Computed values

We ran B2GP-PLYP-D3(BJ)//ωB97X-D3(BJ) on the gas-phase electron-impact dissociative ionization CdH + e⁻ → H⁺ + Cd + 2e⁻ (remark: not checked against measurements) and found that its 0 K thermochemical limit for the reaction is 14.19 eV.
When the gas-phase dissociative ionization e⁻ + HfF2 → HfF⁺ + F + 2 e⁻ is calculated with CCSD(T)//ωB97X-D3(BJ) (remark: not checked against measurements; the spin-orbit correction may lower a closed shell slightly too much), the 0 K thermochemical limit for the reaction is 14.02 eV.